When KHoW2O8 (C2/c) is calculated with DFT-r2SCAN, the mean phonon frequency (K) is 127 cm-1, the mean phonon frequency (Ho) is 135 cm-1, the mean phonon frequency (W) is 203 cm-1 and the mean phonon frequency (O) is 468 cm-1. When C20H20MnN2O8 (P-1) is calculated with r²SCAN+rVV10, the mean phonon frequency (N) is 707 cm-1, the mean phonon frequency (H) is 1674 cm-1, the mean phonon frequency (Mn) is 178 cm-1, the mean phonon frequency (C) is 870 cm-1 and the mean phonon frequency (O) is 482 cm-1. When Sr5(AsO4)3Cl (P63/m) is calculated with DFT-r2SCAN, the mean phonon frequency (Sr) is 131 cm-1, the mean phonon frequency (As) is 331 cm-1, the mean phonon frequency (O) is 431 cm-1 and the mean phonon frequency (Cl) is 146 cm-1. When MgTa2S4 (Imm2) is calculated with DFT-r2SCAN, the mean phonon frequency (Mg) is 211 cm-1, the mean phonon frequency (Ta) is 156 cm-1 and the mean phonon frequency (S) is 306 cm-1.